Simulation summary

Formula; Space group; Case; Theory; Result; experiment
CuSn3O4; Pmm2; -; PBE+D3(BJ); "lattice constant a 3.941 Å; lattice constant b 7.424 Å; lattice constant c 4.692 Å; density 5.850 g/cm³; mean distance to the nearest neighbour 2.072 Å; mean spacing of the layers 4.692 Å"; -
WSeTe; P-3m1; -; rev-vdW-DF2; energy of formation -0.27 eV per atom; -
ordered Mg0.5Hg0.5I2; P21/m; -; LDA; mean electron mass 0.27 electron masses; -
Mg2Ni; I4/mcm; (101) face, 5.9 Å thick film; LDA; "mean distance to the nearest neighbour 2.468 Å; distance between the film's outermost nuclei 4.545 Å; shortest distance between two atoms 2.370 Å"; -
ordered Mg0.25Cd0.25Zn0.5S; P3m1; (11-20) face, 5.9 Å thick film; PBEsol; "mean distance to the nearest neighbour 2.311 Å; distance between the film's outermost nuclei 4.376 Å; shortest distance between two atoms 2.237 Å"; -
elemental silicon (Si); -; -; r2SCAN; calculated band gap 0.79 eV; band gap = 1.1 eV (crystalline)
CdO; Fm-3m; (001) surface, 11.7 Å film; LDA; work function 5.12 eV; -
ordered K0.5Na0.5Ta0.5Nb0.5O3; Pmm2; -; PBE; energy of formation -2.60 eV per atom; -